When V on Si's site in Mg2GeSiN4 (space group Pmn21) is calculated with derived from HSE06, and from the study of a defect (r2SCAN, against HSE06's band edges), the energy separation between the vanadium acceptor level and the closer band edge is 0.35 eV.

When Cu_i in CdGaSbTe (space group R3m) is calculated with the study of a defect (r2SCAN+rVV10, against HSE06's band edges), the mid-gap defect formation energy in the most favourable chemical-potential limit is 0.99 eV and the interstitial formation energy at mid-gap (elemental reference) is 0.99 eV.

When BaPtSn3 (space group I4mm) is calculated with RPBE, the adsorption energy of CO calculated with the RPBE functional is -0.93 eV.

When Nb2Te2Se (space group C2/m) is calculated with r²SCAN, the G is 38 GPa and the Young's modulus of elasticity is 91 GPa.

When ReTe2 (space group P-1) is calculated with r2SCAN+rVV10, the compression modulus is 44 GPa.

When LaZn3Ga (space group I4mm) is calculated with r²SCAN, the compression modulus is 78 GPa.

We ran r2SCAN+rVV10 on BaBe2N2 (space group I4/mcm) and found that its formation energy from the elements is -1.19 eV atom⁻¹.

When TbSeBr (space group Pmmn) is calculated with HSE (remark: 4f levels left out), the calculated bandgap is 3.18 eV.

When neutral V_O in ScGaO3 (space group P63cm) is calculated with HSE, the total magnetic moment difference (cell with one vacancy minus perfect cell) is 0.00 μ_B.

When the (11-21) surface of Mo2Co3Si (space group P63/mmc) is calculated with r²SCAN, the E_surf is 2.80 J/m².

When As_Te in Bi2W3O10(TeO3)2 (space group C2/c) is calculated with the study of a defect in HSE06 (with r2SCAN's lattice and size correction), the HSE06 donor charge transition level below the conduction band minimum is 2.77 eV, the acceptor transition level of the defect above the valence band maximum (HSE06) is 1.56 eV and the deepest defect level from the nearest band edge (HSE06) is 1.56 eV.

When SrGeSe2 (space group P21/c) is calculated with HSE, the calculated bandgap is 1.98 eV.

When Ag2CuTaTe4 (space group P-42m) is calculated with the study of doping limits (r2SCAN+rVV10, against HSE06's band edges), the n-type doping limit below the CBM is 0.59 eV and the p-type doping limit relative to the valence band maximum is -0.05 eV.

When the ZrB4 (1 1 1) surface (space group P4/mbm) is calculated with r2SCAN+rVV10, the E_surf is 1.63 J/m².

We ran the study of a defect (r2SCAN, against HSE06's band edges, with one trapped carrier's self-interaction removed) on Ca_Sc in zircon-type scandium orthovanadate (space group I41/amd) and found that its mid-gap defect formation energy in the most favourable chemical-potential limit is 1.00 eV.

We ran r²SCAN on Y7Zr8TaN16 (space group P-1) and found that its formation energy from the elements is -1.90 eV atom⁻¹.

When Zn2SnSiP4 (space group I-4) is calculated with HSE, the calculated minimum direct energy gap is 2.20 eV, the calculated density is 3.99 g/cc and the energy relative to competing phases is 8 meV/atom.

We ran HSE on NaLiGe4O9 (space group Pca21) and found that its formation energy from the elements is -1.82 eV atom⁻¹.

When the Hf2Ti3Si4 (2 1 0) surface (space group P41212) is calculated with r²SCAN, the E_surf is 2.29 J/m².

We ran HSE06+D3 on Ga4SiSb2Te (space group I-42m) and found that its volume is 26.3 A^3/atom.

When In2AlN3 (space group Cmc21) is calculated with HSE06 (on a learned potential's structures, which DFT didn't relax again where its forces were small, with any size correction from that potential's own relaxations, and in HSE06's lattice), the HSE06-calculated migration energy Em of Cu_i along the easiest route is 0.796 eV.

We ran G0W0 with spin-orbit coupling on CaMg2As2 (space group P-3m1) and found that its calculated bandgap is 2.43 eV.

When orthorhombic SrCuO2 is calculated with r²SCAN, the equilibrium crystal shape (ECS) elongation is 1.1, the flatness of the equilibrium crystal habit is 1.003, the percentage of total facet area from the dominant form in the equilibrium morphology is 54 %, the weighted surface energy of the Wulff shape is 0.79 J/m², the E_form (5 nm NP) is -1.844 eV atom⁻¹ and the equilibrium morphology sphericity is 0.87.

We ran r²SCAN on Ni4Os3 (space group I4/mmm) and found that its mean energy for a set of vacant lattice sites is 1.81 eV.